Computed values

Formula  Space group  Theory  Magnetic moment [μ_B/atom]
YPu₂Br₆  C2/m, #12  r2SCAN+rVV10  1.37
LiAc₆Si₂S₁₄  P3, #143  r2SCAN+rVV10  0.03
TiCoNiZn  F4̄3m, #216  r2SCAN  0.00
La₄PtGa  P2₁/m, #11  r2SCAN  0.09
Zr₃Co₂PtAl₃  P6̄2m, #189  r2SCAN  0.00
KCuIrBr₆  C2, #5  r2SCAN+rVV10  0.11
Fe₅CoPt₂  I4/mmm, #139  r2SCAN  2.24
K₂ZrOsO₆  Fm3̄m, #225  r2SCAN  0.00
Ba₁₂InSi₅  Immm, #71  r2SCAN  0.05
Ag₂CuAlS₄  I4̄, #82  r2SCAN  0.06
LaCuTa₂O₇Cl  P4/mmm, #123  r2SCAN  0.00
LiUZrS₄  Imma, #74  r2SCAN  0.42
Li2USe3  C2/m  r2SCAN  0.33
TiFeGa  P6̄2m, #189  r2SCAN  0.00
AgCrF₆  P1̄, #2  r2SCAN+U+rVV10  0.12
Fe3Rh2Pd  P4/mmm  r2SCAN  2.06